{"formula": "Hf2CN", "sg": "No. 166", "xc": "WC", "mean density of states in a window of roughly ±0.4 eV centred on EF [states/eV per atom]": 0.241}
{"formula": "AuPd2", "sg": "No. 164", "xc": "DFT-PBEsol", "mean density of states in a window of roughly ±0.4 eV centred on EF [states/eV per atom]": 1.046}
{"formula": "Co2PdPtNi4", "sg": "No. 10", "case": "periodic 2/2 multilayer", "xc": "DFT-PBEsol", "mean density of states in a window of roughly ±0.4 eV centred on EF [states/eV per atom]": 1.342, "spin polarisation near the Fermi level [%]": -65.60, "highest spin moment of any atom [μ_B]": 1.790}
{"formula": "CoNiSSe", "sg": "No. 156", "case": "periodic 1/1 multilayer", "xc": "DFT-PBE", "mean density of states in a window of roughly ±0.4 eV centred on EF [states/eV per atom]": 0.856}
{"formula": "Eu4SeSTe2", "sg": "No. 123", "case": "periodic 1/1 multilayer", "xc": "LDA (VWN)", "mean density of states in a window of roughly ±0.4 eV centred on EF [states/eV per atom]": 0.893, "spin polarisation near the Fermi level [%]": 79.86, "highest spin moment of any atom [μ_B]": 6.790}
{"formula": "NbWS2Te2", "sg": "P3m1", "xc": "DFT (LDA)", "remark": "doubtful", "mean density of states in a window of roughly ±0.4 eV centred on EF [states/eV per atom]": 0.467}
{"formula": "Ba4BiSb", "sg": "I4mm", "case": "1 + 1 superlattice", "xc": "DFT (r2SCAN)", "mean density of states in a window of roughly ±0.4 eV centred on EF [states/eV per atom]": 0.543}
{"formula": "Pd3CoS2Te2", "sg": "No. 156", "xc": "PBEsol+SOC", "remark": "doubtful: the average over energy may be far from the value at the Fermi level itself, and can even change the other way", "mean density of states in a window of roughly ±0.4 eV centred on EF [states/eV per atom]": 0.702}